First-principles data

When sinoite (disilicon dinitride oxide) (-1.6% biaxial strain parallel to (100)) is calculated with r2SCAN, the E(ε) − E(0) is 5.550 meV per atom and the mean in-plane stress (negative in compression) is -4.687 GPa.
When HfSn2S5Se (Cm) (-4.5% uniaxial strain along [001], other dimensions held) is calculated with r2SCAN+D3(BJ), the E(ε) − E(0) is 10.08 meV per atom and the uniaxial stress (+ tensile, − compressive) is -3.311 GPa.
When zirconium germanate (Cmmm) (-0.75% biaxial strain parallel to (001)) is calculated with MACE-MPA-0 (machine-learned potential), the E(ε) − E(0) is 1.248 meV per atom and the mean in-plane stress (negative in compression) is -2.324 GPa.
We ran r2SCAN+D3(BJ) on Ac2SeSBr2 (P-4m2) (+0.5% biaxial strain parallel to (001)) and found that its E(ε) − E(0) is 0.553 meV per atom and its mean in-plane stress (negative in compression) is 0.543 GPa.